We ran PBE on Mg2Mn2N (P4/mmm) (remark: not the ground state) and found that its lattice constant a is 4.346 Å, its lattice constant c is 3.657 Å, its density is 4.146 g/cm³, its mean distance to the nearest neighbour is 2.169 Å, its shortest distance from Mn to its first shell of neighbours is 1.829 Å and its longest distance from Mn to its first shell of neighbours is 3.073 Å.